Computed values

At the r2SCAN molecular dynamics level, the recoil ejection of Cl from the surface of MgO(100) slab, bare before O was replaced by 2 Cl at 0.7 per nm² (PKA: outermost Cl with 2 Cl–Mg bonds to the surface, E_PKA = 5.393 eV, direction: outward normal, cell: 1.41 nm², temperature: 0 K, one trajectory) shows an elevation of Cl relative to its starting height at an elapsed time of 9.72 fs of 0.52 Å, an elevation of Cl relative to its starting height at an elapsed time of 20.41 fs of 1.06 Å, an elevation of Cl relative to its starting height at an elapsed time of 29.93 fs of 1.50 Å and an elevation of Cl relative to its starting height at an elapsed time of 42.03 fs of 2.04 Å. At the r2SCAN molecular dynamics level, the recoil ejection of Cl from the surface of Cl-Si(111) with one Si-Cl bond on each topmost Si atom (PKA: outermost Cl, Cl-Si bonds to the surface: 1, recoil energy 6.139 eV at polar angle 50° from the outward normal, random unblocked azimuth, 1.15 nm² cell, 0 K, single MD trajectory) shows an elevation of Cl relative to its starting height at an elapsed time of 16.07 fs of 0.54 Å, an elevation of Cl relative to its starting height at an elapsed time of 39.5 fs of 1.04 Å, an elevation of Cl relative to its starting height at an elapsed time of 69.51 fs of 1.53 Å, an elevation of Cl relative to its starting height at an elapsed time of 100.42 fs of 2.07 Å, an elevation of Cl relative to its starting height at an elapsed time of 128.14 fs of 2.54 Å and an elevation of Cl relative to its starting height at an elapsed time of 155.96 fs of 3.00 Å. According to r2SCAN molecular dynamics, the recoil ejection of Cl from the surface of aminated monoclinic HfO2(001), with 3.8 bridging NH2 and 3.8 bridging OH per nm², then modified (added HCl: 1.9 per nm²) (Cl atom 0.96 Å below the topmost atom, with 2 Cl-Hf bonds to the surface, 6.975 eV recoil along the outward surface normal, 1.06 nm² cell, 0 K, single trajectory) has an elevation of Cl relative to its starting height at an elapsed time of 8.68 fs of 0.53 Å, an elevation of Cl relative to its starting height at an elapsed time of 17.68 fs of 1.05 Å, an elevation of Cl relative to its starting height at an elapsed time of 26.68 fs of 1.55 Å, an elevation of Cl relative to its starting height at an elapsed time of 35.68 fs of 2.03 Å, an elevation of Cl relative to its starting height at an elapsed time of 46.18 fs of 2.57 Å and an elevation of Cl relative to its starting height at an elapsed time of 55.18 fs of 3.01 Å. At the r2SCAN molecular dynamics level, the recoil ejection of Cl from the surface of reconstructed OH-terminated amorphous InGaZnO4 surface with 0.9 HCl/nm² added (4.817 eV primary knock-on atom Cl in the topmost position, 1 Cl–In bond to the slab, directed along the normal toward vacuum, 1.16 nm² cell, 0 K, one simulation) (remark: a learned potential made the glass) shows an elevation of Cl relative to its starting height at an elapsed time of 10.3 fs of 0.52 Å, an elevation of Cl relative to its starting height at an elapsed time of 22.3 fs of 1.06 Å, an elevation of Cl relative to its starting height at an elapsed time of 34.3 fs of 1.55 Å, an elevation of Cl relative to its starting height at an elapsed time of 47.8 fs of 2.03 Å and an elevation of Cl relative to its starting height at an elapsed time of 62.8 fs of 2.51 Å.